Simulation summary

Calculations on an interstitial titanium atom (Ti$_{i}$) in 4H-carborundum (4H polytype, charge +2, 2 unpaired electrons, no free-carrier scattering, 1e20 defects/cm³, averaged over directions) with PBEsol (partly with r2SCAN force constants) + T-matrix and Boltzmann transport (remark: the same calculation in r2SCAN missed its lab check on dopants that give free carriers; the defect's scattering is probably a little low; leaves out scattering by the defect's spin or reorientation; from a small supercell, whose images affect the defect strongly; the force constants are rough) yield a LTC at 300 K with the defect modelled as massless and altering only the interatomic force constants of 266 W/m-K.
With PBEsol, we obtain for the band of the O-H stretch of hydrogen-bonded OH bonded to Si (one mode per cell) at the reacting site after the step O-H* + O-Si(nPr)Cl2* → (O)2Si(nPr)Cl* + HCl (earlier: Si(nPr)Cl3 binds at O-H and loses Cl as HCl) on a-SiO$_{2}$ with 4.1 surface OH sites per nm² (1.5 nm² cell) (remark: not checked against measurements; one small patch, and a learned potential made the glass; the product may have lower forms) an IR intensity per cell with the field normal to the surface of 8.4 km/mol.
With PBEsol on r2SCAN geometries, we obtain for vacancy-mediated migration of platinum in intermetallic Ni$_{2}$Al$_{3}$ (space group No. 164) (on Al's site, paired with a vacancy of Al) (remark: not checked against measurements; an upper bound; activation energies built on it missed their lab check) an E$_{m}$ in the (001) plane of 1.50 eV, an upper bound on the migration barrier for three-dimensional diffusion of 2.33 eV and a highest saddle-point energy for solute jumps, relative to the most stable solute–vacancy pair of 1.36 eV.
With r2SCAN on HSE06 geometries, we obtain for a substitutional palladium impurity at the silicon site (Pd$_{Si}$) in beta-trisilicon tetranitride (space group No. 176) (charge 0, spin 1, about C1 symmetry, nucleus: N with 2 Si at 1.69 Å and 1 Pd at 1.95 Å, 1.95 Å from the atom with the most spin) (remark: the ground state is unsure; in a test radical the isotropic part was over 25% off the all-electron value) a ¹⁴N isotropic hyperfine coupling constant of 7.35 MHz and an axial part b of the ¹⁴N hyperfine interaction (A∥ = a$_{iso}$ + 2b) of 5.08 MHz.
Calculations on interstitial La in amorphous CaMgSi$_{2}$O$_{6}$ (charge +3, Fermi level at mid-gap, mean over cells' lowest sites) with r2SCAN (remark: not checked against measurements; a learned potential made the glass) yield a solution energy with bulk lanthanum as the reference state of -4.23 eV and an insertion energy relative to an isolated La atom of -8.16 eV.
Calculations on the reaction Mg(C5H5)2(g) + H* → MgC5H5* + C5H6(g) (exchange with a surface group; the molecule's C atom bonds to the surface group's H atom, and the rest of the molecule stays on the surface) at a surface N atom on hydrogen-terminated InN(000-1) surface (H on three top atoms in four, 1.30 nm² cell) with RPBE//r2SCAN+rVV10 (remark: not checked against measurements; a lower path may exist; the saddle may be that of another motion) yield an energy barrier measured from the adsorbed state of 1.16 eV, an E$_{TS}$ relative to separated reactants of 1.45 eV, a ΔE‡_rev (adsorbed products) of 0.16 eV and a max(E$_{j}$ − E$_{i}$) over all states i and later states j of the reaction path, including the desorbed state of 1.45 eV.
Calculations on an adsorbed Ru monomer on ML 1T-PtSe$_{2}$ with r2SCAN+rVV10 (remark: may depend on the cell and k-mesh) yield a d$_{TS}$(ad–Se), shortest, lowest-barrier hop of 2.41 Å, an adatom z coordinate at the saddle point of the easiest hop, with the clean surface's topmost atom at z = 0 of 1.34 Å, a QTAIM (Bader) charge at the saddle point of the lowest-barrier hop of 0.41 e and a size of the adatom's Hirshfeld spin moment at the activated state of the easiest hop of 2.16 Bohr magnetons.
Calculations on an O atom (bonded to 2 In and 1 Ga; 3.96 Å from the defect) at an O vacancy holding one H (charge +1; as H on metal; the missing O was bonded to 1 In and 2 Ga; nearest metals Ga at 1.8 Å, In at 1.9 Å, Ga at 2.8 Å, Ga at 3.3 Å and Ga at 3.4 Å) in amorphous indium gallium zinc oxide with an atomic ratio of In:Ga:Zn = 2:3:1 with HSE06 on r2SCAN geometries (remark: such values missed their lab check; a learned potential made the glass) yield a ¹⁷O NMR quadrupolar coupling parameter C_Q of 5.34 MHz.
Calculations on an adsorbed H atom on the Al-terminated Al$_{3}$Ti(110) surface precovered with 3.6 N(CH$_{3}$)$_{2}$/nm² (1.4 nm² cell) with RPBE//rev-vdW-DF2 (remark: the same calculation in rev-vdW-DF2 missed its lab check on clean surfaces) yield a H$_{2}$(g)-referenced formation energy of -0.21 eV and an adsorption energy penalty vs. the clean surface (positive = weaker binding) of -0.22 eV.
With HSE06 on r2SCAN geometries, we obtain for InSb (F-43m) with Ge on 3.12% of the In sites (4.5×10²⁰ cm⁻³) (periodic array of neutral dopants, at the undoped r2SCAN+rVV10 lattice, no spin-orbit coupling) (remark: this method missed its lab check; the sampled k-points may miss some valleys) a shift of the absorption edge to higher energy in the dopant-free host with the same number of extra electrons in jellium of 1.028 eV, an optical mass of the pristine host at the same free-electron density with compensating jellium of 0.176 m0 and an unscreened plasma energy ħω_p of the undoped host at the same electron density in jellium of 1.88 eV.
Calculations on an H atom (neighbours Zn at 1.61 Å (which has 3 O), Ga at 1.76 Å (4 O); nearest O at 2.36 and 2.46 Å) at interstitial H (charge -1; as H on metal; nearest metals Zn at 1.6 Å, Ga at 1.8 Å, Zn at 2.9 Å, Ga at 3.0 Å and Ga at 3.3 Å) in amorphous indium gallium zinc oxide with an atomic ratio of In:Ga:Zn = 1:1:2 with HSE06 on r2SCAN geometries (remark: such values missed their lab check, which had only other elements; a learned potential made the glass; usually not the lowest form at this charge; includes a lasting rearrangement of the glass) yield a ²H quadrupole coupling constant C_Q of 0.089 MHz and a quadrupolar asymmetry parameter η$_{Q}$ of 0.14.
With ωB97M-V//ωB97X-D3(BJ), we obtain for the gas-phase ion-pair formation e⁻ + Sc(NMe2)2(OH) → Sc(NMe2)2⁺ + OH⁻ + e⁻ (remark: not checked against measurements) a thermodynamic threshold (T = 0 K) of 9.15 eV.